AM05 run on trigonal strontium manganese antimonide SrMn2Sb2 (space group P-3m1, #164), +2% biaxial strain in the (0001) plane (remark: not the ground state) finished: N(E) within ~0.2 eV of EF = 1.328 states/eV per atom, spin polarisation of the electronic states near the Fermi level = -52.97 %, largest single-site spin moment (m_max) = 3.420 μB